Calculated properties

1. MgCdSn₂P₄ [I4̄], +1% biaxial strain in the (001) plane: PBEsol strain normal to the (001) plane -1.225 %
2. Ge₉Si [I4̄m2], +2.4% biaxial strain in the (001) plane: r2SCAN strain normal to the (001) plane -1.754 %